Simulation summary

With MACE-MPA-0 (machine-learned potential), we obtain for SrMgHfTiO6 (Pmmm) (remark: doubtful: the cell and its end members may not have kept one structure) an excess enthalpy over a mechanical mixture of P4/mmm Sr₂HfTiO₆ and P4/mmm Mg₂HfTiO₆ of 4.297 meV atom⁻¹.